Simulation summary

compound & method & remark & thermochemical threshold energy at 0 K [eV] \\
\hline
the gas-phase ion-pair formation e⁻ + AlOBr → AlBr⁺ + O⁻ + e⁻ & PBE0-D3(BJ)//ωB97X-D3(BJ) & not checked against measurements & 11.75 \\
dissociative ionization of gaseous ZrO(OH)$_2$ into Zr(OH)$_2$ + O⁺ + 2 e⁻ by electron impact & PBE0-D3(BJ)//ωB97X-D3(BJ) & not checked against measurements; a ground state's spin is unsure & 21.14 \\